Computed values

DFT-PBE gives a sheet of WReS4 a density of states N(E) averaged over approximately E_F ± 0.2 eV of 0.521 states/eV per atom.
DFT-PBEsol predicts that rock salt NbC in Fm-3m (under 4.5 GPa pressure) has a density of states N(E) averaged over approximately E_F ± 0.2 eV of 0.354 states/eV per atom, a mean Fermi velocity ⟨v_F⟩ of 8.274 10⁵ m/s, a Drude ħω_p (rms average over x, y and z) of 7.673 eV and a directionally averaged resistivity–mean free path product of 6.981 10⁻¹⁶ Ω m².
DFT-PBE predicts that Mn2CoAuGe2 in P-6m2 (remark: not the ground state) has a density of states N(E) averaged over approximately E_F ± 0.2 eV of 0.793 states/eV per atom, a spin polarization near the Fermi level of -23.80 % and a maximum site-projected spin moment of 3.058 Bohr magnetons.
DFT-r2SCAN gives SrBiNO2 in I4/mcm (under 7.5 GPa pressure) (remark: doubtful) a density of states N(E) averaged over approximately E_F ± 0.2 eV of 0.261 states/eV per atom.
DFT-PBEsol predicts that a sheet of Ge2Bi2Te has a density of states N(E) averaged over approximately E_F ± 0.2 eV of 0.557 states/eV per atom.
rSCAN gives hcp Mg in P63/mmc (remark: doubtful) a density of states N(E) averaged over approximately E_F ± 0.2 eV of 0.344 states/eV per atom.
DFT-PBEsol gives zinc blende GaBi (uniaxially strained by +0.8% along [001]) (remark: doubtful: the k-mesh, or the interpolation on it, may be too coarse) a density of states N(E) averaged over approximately E_F ± 0.2 eV of 0.110 states/eV per atom.
RPBE+D3 gives LiCu2H6 in P321 a density of states N(E) averaged over approximately E_F ± 0.2 eV of 0.117 states/eV per atom.